Computed values

tetragonal PdTeI in P42/mmc, (001) surface plane, 8.4 Å thick film / HSE06 hybrid DFT / calculated band gap 0.00 eV
SrCaCu2Cl8 in I422 / DFT (PBEsol) / calculated band gap 0.00 eV
BaCa2Pb in Cmcm / HSE06 hybrid DFT / calculated band gap 0.00 eV
orthorhombic Hf5NbRu6 in Immm, (001) surface plane, 20.3 Å thick film / HSE06 hybrid DFT / calculated band gap 0.00 eV
BeZnS2 in Pmn21, (100) surface, 10.8 Å film / DFT (PBEsol) / calculated band gap 2.91 eV
tetragonal Sr4PbSe5 in I4/m, (100) surface plane, 14.7 Å thick film / BEEF-vdW / calculated band gap 2.02 eV
trigonal GaBP2 in P3m1, (11-20) surface plane, 5.2 Å thick film / HSE06 hybrid DFT / calculated band gap 0.73 eV
MgZn2SSe2 in I-4m2, (100) surface, 7.9 Å film / DFT-LDA / calculated band gap 2.09 eV
ZrTiPdIn in P4mm / HSE06 hybrid DFT / calculated band gap 0.00 eV
orthorhombic Ti3ZnAl in Cmcm, (001) surface plane, 7.8 Å thick film / HSE06 hybrid DFT / calculated band gap 0.00 eV
Sr2ScO3Cl in P4/nmm, (100) surface, 4.1 Å film / r2SCAN meta-GGA / calculated band gap 3.90 eV
CdI2-type SiS2 in P-3m1 / HSE06+D3(BJ) / calculated band gap 2.24 eV
tetragonal SrAg3Ga in I4mm, (100) surface plane, 7.0 Å thick film / HSE06 hybrid DFT / calculated band gap 0.00 eV
hexagonal ZrTiGe in P-62m / AM05 / calculated band gap 0.00 eV
tetragonal Au2Cu2SnSb in I4mm / HISS / calculated band gap 0.00 eV
Ag2MnCr2S6 in C2/m, (010) surface, 10.2 Å film / HISS / calculated band gap 1.24 eV
tetragonal NaPoSe2 in I41/amd, (101) surface plane, 16.0 Å thick film / DFT-LDA / calculated band gap 0.00 eV
ZrRu2Si2 in I4/mmm / PBEsol+DMFT / calculated band gap 0.00 eV
monoclinic Sn4Hg2SeS2Te3 in Pm / DFT-LDA / calculated band gap 0.28 eV
rhombohedral Au2SnSb2 in R-3m / HSE06 hybrid DFT / calculated band gap 0.00 eV
monoclinic Ni2PtF8 in C2/m / HSE06 hybrid DFT (remark: not the ground state) / calculated band gap 4.18 eV
TlCO2H, film, in (001) orientation,, film thickness ~9 Å / HSE06 hybrid DFT / calculated band gap 4.09 eV
monoclinic La6C2N in C2/m / HSE06 hybrid DFT / calculated band gap 0.00 eV
Rh3Si in I4/mcm, (101) surface, 8.6 Å film / HSEsol / calculated band gap 0.00 eV
tetragonal TiMoN in P4/nmm / HSE06 hybrid DFT / calculated band gap 0.00 eV
monoclinic AuO in P21/c, (110) surface plane, 10.9 Å thick film / DFT-LDA / calculated band gap 0.00 eV
Al2BAs3, (010) film, about 11 Å thick (on the ordered crystal's own axes), with Sb for the outermost As / PBEsol+D3 / calculated band gap 0.00 eV
monoclinic HfSn2S5Se in Cm / rev-vdW-DF2 / calculated band gap 0.41 eV
orthorhombic AgAu2Sn in Cmc21 / HSE12s (remark: doubtful: it relaxed to a cell whose proportions differ from the given one's by over 8%) / calculated band gap 0.00 eV
orthorhombic YScPd in Pnma / HSE06 hybrid DFT / calculated band gap 0.00 eV
orthorhombic Ti2Ru in Cmcm / HSE06 hybrid DFT / calculated band gap 0.00 eV
triclinic PdCu4Ni2 in P-1 / PBEsol+DMFT / calculated band gap 0.00 eV